First-principles data

| Crystal | Symmetry | System | Method | Remark | Result | observed |
|---|---|---|---|---|---|---|
| TiMoS2Se2 | P3m1 | - | PBE+D3(BJ) | - | density 5.326 g/cm³; mean distance to the nearest neighbour 2.452 Å; lattice constant a 3.286 Å; lattice constant c 12.20 Å; mean distance from the Ti site to its 6 nearest neighbours 2.472 Å | - |
| Ge5SiN8 | F-43m | -3% biaxial strain in the (001) plane | DFT (PBEsol) | - | density 6.396 g/cm³; mean distance to the nearest neighbour 1.854 Å; shortest distance from N to its first shell of neighbours 1.791 Å; longest distance from N to its first shell of neighbours 2.044 Å; strain normal to the (001) plane 2.503 % | - |
| Nb2PbS | Imm2 | - | DFT (PBEsol) | - | density 9.314 g/cm³; mean distance to the nearest neighbour 2.579 Å; lattice constant a 3.100 Å; lattice constant b 3.308 Å; lattice constant c 14.78 Å; mean distance from the Pb site to its 6 nearest neighbours 3.061 Å | - |
| ordered Ta0.5Nb0.5C | P4/mmm | - | DFT (PBEsol) | - | density 11.28 g/cm³; mean distance to the nearest neighbour 2.221 Å | - |
| ordered ZnS0.5Te0.5 | P3m1 | - | DFT-LDA | - | density 5.298 g/cm³; mean distance to the nearest neighbour 2.378 Å; lattice constant a 3.996 Å; lattice constant c 6.583 Å; mean distance from the Zn site to its 4 nearest neighbours 2.460 Å | - |
| SnO2 | C2/c | - | DFT (PBEsol) | - | density 5.554 g/cm³; mean distance to the nearest neighbour 1.980 Å; lattice constant a 6.344 Å; lattice constant b 14.34 Å; lattice constant c 8.048 Å; β of the conventional cell 99.97 ° | SnO2 (cassiterite, P42/mnm): density 6.99 g/cm³ (pure material) |
| Cd4Fe2Se3Te3 | Pm | - | DFT (PBE) | - | density 5.384 g/cm³; mean distance to the nearest neighbour 2.633 Å; lattice constant a 7.643 Å; lattice constant b 4.416 Å; lattice constant c 10.79 Å; β of the conventional cell 90.17 ° | - |
| Ga2NP | R3m | - | DFT (PBE) | - | density 4.737 g/cm³; mean distance to the nearest neighbour 2.089 Å; lattice constant a 3.561 Å; lattice constant c 17.66 Å; mean distance from the Ga site to its first shell of neighbours 2.148 Å | - |
| MnNi2O4 | Fd-3m | - | DFT (PBEsol) | not the ground state | density 5.846 g/cm³; mean distance to the nearest neighbour 1.889 Å; lattice constant a 8.128 Å; mean distance from the Ni site to its 6 nearest neighbours 1.980 Å | - |
| Rh2P | Pnma | - | DFT (PBEsol) | - | density 10.10 g/cm³; mean distance to the nearest neighbour 2.285 Å; lattice constant a 5.799 Å; lattice constant b 3.821 Å; lattice constant c 7.026 Å; mean distance from the Rh site to its first shell of neighbours 2.717 Å | Rh2P (cubic, Fm-3m): density 9.13 g/cm³ |
| Mo3Fe3In2 | R-3m | - | DFT (PBEsol) | - | density 9.786 g/cm³; mean distance to the nearest neighbour 2.579 Å; lattice constant a 4.360 Å; lattice constant c 21.18 Å; mean distance from the In site to its 14 nearest neighbours 2.850 Å | - |
| In2NP | P-6m2 | - | PBE+D3(BJ) | - | density 4.697 g/cm³; mean distance to the nearest neighbour 2.296 Å; lattice constant a 3.977 Å; lattice constant c 7.089 Å; mean distance from the In site to its 3 nearest neighbours 2.296 Å | - |
| AuCu3-type ScIn3 | Pm-3m | under biaxial strain of +1% in the (001) plane | DFT (PBEsol) | - | density 7.240 g/cm³; mean distance to the nearest neighbour 3.152 Å; shortest distance from In to its first shell of neighbours 3.152 Å; longest distance from In to its first shell of neighbours 3.178 Å; strain normal to the (001) plane -0.664 % | - |
| LaFe2TiO6 | P3m1 | - | DFT (PBE) | - | density 5.611 g/cm³; mean distance to the nearest neighbour 2.099 Å; lattice constant a 3.616 Å; lattice constant c 10.31 Å; mean distance from the Fe site to its first shell of neighbours 2.173 Å | - |
| InGa2As2Bi | P3m1 | - | DFT (PBEsol) | - | density 6.187 g/cm³; mean distance to the nearest neighbour 2.519 Å; lattice constant a 4.260 Å; lattice constant c 10.47 Å; mean distance from the As site to its 4 nearest neighbours 2.558 Å | - |
| AlB7Sb8 | Pmm2 | - | r2SCAN+D3(BJ) | - | density 4.610 g/cm³; mean distance to the nearest neighbour 2.180 Å; lattice constant a 3.789 Å; lattice constant b 15.41 Å; lattice constant c 6.642 Å; mean distance from the Sb site to its first shell of neighbours 2.184 Å | - |
| Pb2ZrTiO6 | P4/mmm | - | DFT (PBEsol) | - | density 8.189 g/cm³; mean distance to the nearest neighbour 2.139 Å; lattice constant a 4.052 Å; lattice constant c 8.020 Å; mean distance from the Zr site to its 6 nearest neighbours 2.053 Å | - |
| GaP | - | -2% axial strain in the [110] direction | DFT (PBEsol) | - | density 4.194 g/cm³; mean distance to the nearest neighbour 2.342 Å; shortest distance from Ga to its first shell of neighbours 2.342 Å; longest distance from Ga to its first shell of neighbours 2.355 Å; mean transverse strain 0.458 % | unstrained GaP (zinc blende, F-43m): density 4.138 g/cm³ |
| La2Ag4AlGa | R-3m | - | DFT-LDA | - | density 8.114 g/cm³; mean distance to the nearest neighbour 2.930 Å; lattice constant a 4.891 Å; mean distance from the Al site to its 14 nearest neighbours 3.181 Å | - |
| Sr2ZrSnO6 | Pmm2 | - | DFT (PBEsol) | - | density 5.795 g/cm³; mean distance to the nearest neighbour 2.186 Å; lattice constant a 4.107 Å; lattice constant b 8.155 Å; lattice constant c 4.117 Å; mean distance from the Sn site to its 5 nearest neighbours 2.038 Å | - |
| GaSbP2 | P-4m2 | - | DFT (PBEsol) | - | density 4.345 g/cm³; mean distance to the nearest neighbour 2.445 Å; lattice constant a 3.885 Å; lattice constant c 6.416 Å; mean distance from the Sb site to its 4 nearest neighbours 2.691 Å | - |
| cubic ZrOS | - | - | DFT (PBE) | - | density 4.882 g/cm³; mean distance to the nearest neighbour 2.260 Å; lattice constant a 5.744 Å; mean distance from the Zr site to its 3 nearest neighbours 2.096 Å | density 4.87 g/cm³ (cubic), a = 5.7 Å (cubic) |
| MgZnAl4O8 | F-43m | - | DFT (PBEsol) | - | density 4.067 g/cm³; mean distance to the nearest neighbour 1.923 Å; lattice constant a 8.102 Å; mean distance from the Zn site to its 4 nearest neighbours 1.951 Å | - |
| Sn4SSeTe2 | P2/m | - | DFT (PBE) | - | density 5.937 g/cm³; mean distance to the nearest neighbour 3.032 Å; lattice constant a 7.540 Å; lattice constant b 4.372 Å; lattice constant c 7.571 Å; β of the conventional cell 109.5 ° | - |